Simulation summary

crystal & case & method & binding energy (positive if they attract) (v_Si(0) + v_Si(+1) → v_Si–v_Si(+1)) [eV] & binding energy (positive if they attract) (v_Si(0) + v_Si(0) → v_Si–v_Si(0)) [eV] & binding energy (positive if they attract) (v_Si(-1) + v_Si(0) → v_Si–v_Si(-1)) [eV] & binding energy (positive if they attract) (v_Si(-1) + v_Si(-1) → v_Si–v_Si(-2)) [eV] \\
\hline
c-elemental silicon & divacancy & HSE06 & 2.31 & 2.32 & 2.22 & 1.99 \\